initially bare monoclinic HfO2(-111), after replacing 6.9 O per nm² by 2 Br each, reaction O(surface) + 2 HBr(g) → 2 Br(surface) + H2O(g), 1.31 nm² cell by (RPA+rSE)@PBEsol//r2SCAN+rVV10 (remark: not checked against measurements; a rebuilt layer, which a real surface needn't reach; rSE may overbind here) -> avg. reaction energy, zero to current coverage -0.51 eV